First-principles data

Calculations on TiAu₅ (space group Cmmm, orthorhombic) with r2SCAN yield an atomic volume of 17.3 Å³/atom.